Calculations on HfPtZn2 (space group Cmcm) with r²SCAN yield a work of adhesion to MgO(001) (r2SCAN) of 0.36 J/m2, an interfacial energy γ with the (001) surface of MgO calculated using the r2SCAN functional of 1.94 J/m2 and a r2SCAN wetting ratio W_a/W_c on MgO(001) substrates of 0.15.
With r²SCAN+rVV10, we obtain for cubic ThN(100) on top of orthorhombic BaCu2S2(100) a shortest film–substrate distance of 1.93 Å and an interface dipole Δ of -1.40 eV.
With r²SCAN+rVV10, we obtain for TiN(001) on TiO2(101) (rutile structure) an interfacial spacing d of 1.83 Å.
Calculations on Ir(111) on top of TiO2(001) (anatase structure) with r²SCAN+rVV10 (remark: this method failed a lab check: a work of adhesion's change between two substrates) yield a separation work of 1.27 J/m2, a work of adhesion (capped at twice the metal surface energy) of 1.27 J/m2 and a Young–Dupré contact angle of 124 deg.
With r²SCAN+rVV10, we obtain for trigonal SrMg2Bi2(10-11) on top of SiO2(101) (I-42d) a shortest film–substrate distance of 1.96 Å.
Calculations on trigonal Ge3N4(10-10) on top of rhombohedral KErTe2(10-11) with r²SCAN+rVV10 with HSE06 band edges (remark: 4f levels left out) yield a valence band discontinuity ΔE_v (positive if higher in the film) of -0.989 eV and a conduction band discontinuity ΔE_c (positive if higher in the film) of 1.19 eV.
Calculations on cubic InTe(110) on top of monoclinic Cu2SiSe3(010) with r²SCAN+rVV10 yield a shortest film–substrate distance of 2.64 Å and an interface dipole Δ of -0.591 eV.
Calculations on orthorhombic Co2Si(101) on top of cubic Y2O3(110) with r²SCAN+rVV10 (remark: this method failed a lab check: work of separation) yield an ideal work of separation (W_sep) of 1.71 J/m2.
Calculations on a Cd/SiGe(110) Schottky contact with r²SCAN with HSE06 band edges yield an electron injection barrier of 0.859 eV and a hole injection barrier of 0.175 eV.
Calculations on monoclinic InNbO4(110) on top of tetragonal CuGaS2(110) with r²SCAN+rVV10 yield an ideal work of separation (W_sep) of 1.10 J/m2, a shortest film–substrate distance of 1.89 Å and an interface dipole Δ of -0.536 eV.
Calculations on orthorhombic Ni2Si(001) on top of SiC(110) (F-43m) with r²SCAN+rVV10 yield a shortest film–substrate distance of 1.89 Å and an interface dipole Δ of -0.719 eV.
Calculations on hexagonal AcBr3(10-10) on top of cubic AlAs(111)A with r²SCAN+rVV10 yield an ideal work of separation (W_sep) of 0.240 J/m2, a shortest film–substrate distance of 2.53 Å and an interface dipole Δ of 0.447 eV.
Calculations on hexagonal InGaO3(0001) on top of hexagonal LiNbO2(0001) with r²SCAN+rVV10 with HSE06 band edges yield a valence band discontinuity ΔE_v (positive if higher in the film) of -4.22 eV and a conduction band discontinuity ΔE_c (positive if higher in the film) of -3.29 eV.
With r²SCAN+rVV10, we obtain for tetragonal Sn(110) on top of tetragonal TiAlN2(110) [rock salt (100)], lattice match 4 an ideal work of separation (W_sep) of 1.05 J/m2, a shortest film–substrate distance of 2.78 Å and a contact potential difference Φ(film) − Φ(substrate) of 1.96 eV.
Calculations on R-3m RbHoS2(10-14) on Pnma Ca2SiO4(010) with r²SCAN+rVV10 with HSE06 band edges (remark: 4f levels left out) yield a valence band discontinuity ΔE_v (positive if higher in the film) of 1.80 eV and a conduction band discontinuity ΔE_c (positive if higher in the film) of -0.973 eV.
Calculations on trigonal SnSe2(0001) on top of tetragonal TeO2(110) with r²SCAN+rVV10 with HSE06 band edges yield a valence band discontinuity ΔE_v (positive if higher in the film) of -0.258 eV and a conduction band discontinuity ΔE_c (positive if higher in the film) of -3.12 eV.